DFT results

Formula & Symmetry & System & Method & Remark & Result \\
\hline
adsorbate-free buckled-dimer Si(100)-p(2×2) surface & - & recoil ejection of Si from the surface, kick 50° from the outward normal at a random open azimuth to the Si atom, which has 3 Si-Si bonds to the surface and is outermost, 1.18 nm² cell at 0 K & DFT (r2SCAN) & this method missed its lab check on differences between elements' cohesive energies & unrelaxed removal energy of neutral Si (all atoms fixed) 6.34 eV \\
clean (10-10) surface of AlN & - & reaction Zn (adatom) + Al (top layer) → Zn (top layer) + Al (adatom) (an adatom's exchange into the top layer), periodic surface cell, 1.23 nm² & ωB97M-V//r²SCAN+rVV10 & not checked against measurements & reaction energy, E(products) − E(reactants) 1.58 eV \\
non-crystalline Ga2O3 & - & O atom (neighbours Ga at 1.85 Å (which has 4 O), Ga at 1.86 Å (5 O), Ga at 2.11 Å (6 O); 2.23 Å from the defect) at an O vacancy (charge +1; the missing O was bonded to 4 Ga; nearest metals Ga at 1.7 Å, Ga at 2.1 Å, Ga at 2.2 Å, Ga at 2.3 Å and Ga at 3.3 Å) & DFT (r2SCAN) & a learned potential made the glass; this form is never the stable one in HSE06 & l = 0 component of the spin population in the atom's PAW augmentation sphere 0.008 electrons; on-site p spin magnetisation within the PAW radius 0.056 electrons \\
SrPdGa3 & #63 & at the r2SCAN equilibrium geometry, lattice constants ordered c < a < b & HSE06 + Boltzmann transport with a constant relaxation time & the same calculation in r2SCAN missed its lab check on Hall coefficients for a constant mean free path; a component's sign depends on the scattering that is assumed & weak-field ordinary Hall coefficient at 295 K with the magnetic field along the a axis 2.06 ×10⁻¹⁰ m³/C; ordinary low-field Hall coefficient RH for B ∥ b at 295 K (negative for electrons) -0.128 ×10⁻¹⁰ m³/C; ordinary weak-field Hall coefficient at 295 K with the field along the c axis (negative for electron-like carriers) -2.01 ×10⁻¹⁰ m³/C; orientation-averaged normal Hall coefficient at 295 K (low field, negative for n-type conduction) -0.026 ×10⁻¹⁰ m³/C \\
N_i in the W(110)-electrode/amorphous SiO2/W(110)-electrode stack with 1.8 nm⁻² of excess O & - & distance to the outermost electrode plane 1.3 Å, interface 1, sheet density 8.8×10¹³ cm⁻² & DFT (r2SCAN) & one site in one model; only its sign was checked against measurements & change in the barrier to electrons at the gate electrode (positive when the effective work function goes up) 0.15 eV \\
180° domain wall parallel to (11-20) in Ga0.625Sc0.375N (wurtzite, P6_3mc) & - & armchair IDB, one randomly generated alloy supercell, N = 240 sites & r²SCAN+rVV10 & not checked against measurements & domain wall formation energy per unit area 247 mJ/m²; mean DW migration barrier, planar wall, per step 155 mJ/m² \\
bare Mo(110) versus amorphous SiO2 with 4.1 OH per nm² & - & initial uptake of tricarbonyl(cycloheptatriene)molybdenum after the inhibitor ethanol (100 Pa; a full layer wherever it stays), precursor at 10 Pa & transition-state theory on optB88-vdW//r²SCAN+rVV10 (no better than guessing on published processes) & r2SCAN+rVV10 missed its lab check on sticking probabilities; first steps on ideal surfaces, not a film's selectivity; one patch of a glass that a learned potential made; the limits are for a further step that takes 1 s or no time; the slab has a lower form; this approach missed its lab check on selectivity; uptake on Mo(110) is rough; uptake on SiO2 may be too low & lower bound on log10(r_uptake on Mo(110) / r_uptake on SiO2) at 150 °C -22.9; lower bound on log10(r_uptake on Mo(110) / r_uptake on SiO2) at 250 °C -17.3; lower bound on log10(r_uptake on Mo(110) / r_uptake on SiO2) at 350 °C -14.9; upper bound on log10 of the uptake-rate ratio, Mo(110) to SiO2, at 150 °C -19.2; upper bound on log10 of the uptake-rate ratio, Mo(110) to SiO2, at 250 °C -13.6; upper bound on log10 of the uptake-rate ratio, Mo(110) to SiO2, at 350 °C -9.8 \\
dried amorphous SiO2 substrate with exposed, strained silicon sites and 1.4 × 10¹⁴ free OH groups per cm² & - & C atom (bonded to 2 C and N) of intact adsorbed aniline, surface coverage 0.69 nm⁻² & HSE06 ΔSCF on r²SCAN+rVV10 geometries & its lab check passed, but had no case like this; one small patch, and a learned potential made the glass; the surface is metastable, as it has a lower form & C 1s core ionization energy (relative to the vacuum level of the surface with no adsorbate, calibrated using one experimental peak) 292.19 eV \\
Al(CH3CH(CH3)O)I fragment adsorbed on the aluminum-terminated (110) surface of Al3Ti & - & - & optB88-vdW//rev-vdW-DF2 & the same calculation in rev-vdW-DF2 missed its lab check & ΔEf (vs. Al(s), CH4(g), H2O(g), HI(g), H2(g)) -1.92 eV \\
amorphous HfO2 with 6.7×10¹⁴ OH/cm² & - & reaction [C6H5S]* + HfCp(NMe2)3 → NMe2* + [C6H5S]Hf(C5H5)(NMe2)2 (HfCp(NMe2)3 = (cyclopentadienyl)tris(dimethylamido)hafnium) at a full inhibitor layer of benzenethiol (bound by PhSH + OH* → C6H5S* + H2O; 4.2 per nm²), less one molecule per cell,, 10 Pa gas pressure, 1.19 nm² cell & transition-state theory on optB88-vdW//r²SCAN+rVV10 & not checked against measurements; from a constrained structure, not a true saddle; one patch of a glass that a learned potential made; with estimated vibrations & decadic logarithm of the rate coefficient in s⁻¹ for reaction out of the adsorbed state at 250 °C -7.6 \\
Ru(hfac)(CO)* → Ru(CO)* + hfac* on the Ru(0001) surface & - & hfac: hexafluoroacetylacetonate & r²SCAN+rVV10//rev-vdW-DF2 & this method puts whole depositions too far uphill & surface reaction energy ΔE, each adsorbate in its own cell 0.07 eV \\
amorphous In-Zn-O with In:Zn = 2:1 & - & O atom (bonded to 4 In; 3.72 Å from the defect) at interstitial H (charge -1; as H on metal; nearest metals In at 1.8 Å, In at 1.9 Å, Zn at 2.9 Å, In at 3.0 Å and Zn at 3.4 Å) & HSE06 on r²SCAN geometries & such values missed their lab check; a learned potential made the glass; usually not the lowest form at this charge & C_Q(¹⁷O) -2.71 MHz \\